Simulation summary

| crystal | space group | functional | remark | result |
|---|---|---|---|---|
| tetragonal Zn4MgS5 | I-4m2, tetragonal | DFT (PBEsol) | - | hole mass (harmonic mean over directions) 0.435 m_e; shear modulus (Hill average) 29.68 GPa; Young's modulus (Hill average) 78.54 GPa; elastic constant C11 124.3 GPa; elastic constant C12 35.48 GPa |
| tetragonal CdSr2O2ClBr | I4mm, tetragonal | DFT (r2SCAN) | - | hole mass (harmonic mean over directions) 0.623 m_e |
| LaTaN2O | Ima2 | DFT (r2SCAN) | - | hole mass (harmonic mean over directions) 1.467 m_e |
| tetragonal AlIn4P5 | I-4m2, tetragonal | DFT (PBEsol) | - | hole mass (harmonic mean over directions) 0.175 m_e; shear modulus (Hill average) 34.64 GPa; Young's modulus (Hill average) 89.30 GPa; elastic constant C11 125.0 GPa; elastic constant C12 32.37 GPa |
| tetragonal Rb2SCl4I2 | I4/mmm, tetragonal | TASK | - | hole mass (harmonic mean over directions) 0.263 m_e |
| hexagonal KHBr2 | P63/mmc, hexagonal | r2SCAN+D3(BJ) | - | hole mass (harmonic mean over directions) 1.441 m_e |
| tetragonal Zn2AsBr | I-42d, tetragonal | optPBE-vdW | - | hole mass (harmonic mean over directions) 0.794 m_e; shear modulus (Hill average) 12.62 GPa; Young's modulus (Hill average) 33.81 GPa; elastic constant C11 43.94 GPa; elastic constant C12 29.70 GPa |
| monoclinic Ga3InS4Te2 | Cm, monoclinic | DFT (r2SCAN) | doubtful | hole mass (harmonic mean over directions) 1.944 m_e |
| monoclinic Hf3Ca2O8 | C2/m, monoclinic | DFT-LDA | doubtful | hole mass (harmonic mean over directions) 1.892 m_e |
| rhombohedral SnZnSe3 | R-3, rhombohedral | DFT (PBEsol) | doubtful: the gap is so narrow that the bands may be inverted | hole mass (harmonic mean over directions) 0.367 m_e |
| orthorhombic Al3Ga2P3As2 | Imm2, orthorhombic | DFT-LDA | - | hole mass (harmonic mean over directions) 0.238 m_e |
| K2AuAs | Cmcm | WC | doubtful | hole mass (harmonic mean over directions) 1.334 m_e |
| Ba2TiGeO6 | Fm-3m | DFT (PBEsol) | doubtful | hole mass (harmonic mean over directions) 1.083 m_e |
| tetragonal SnCaBeSiP4 | I-4, tetragonal | PBEsol+D3(BJ) | doubtful | hole mass (harmonic mean over directions) 0.519 m_e |
| CsY2TlS4 | P-6m2 | DFT (PBEsol) | - | hole mass (harmonic mean over directions) 0.664 m_e; shear modulus (Hill average) 27.01 GPa; Young's modulus (Hill average) 68.31 GPa; elastic constant C11 83.34 GPa; elastic constant C12 29.65 GPa |
| monoclinic B4NP2As | Pm, monoclinic | DFT-LDA | doubtful: the gap is so narrow that the bands may be inverted | hole mass (harmonic mean over directions) 0.318 m_e |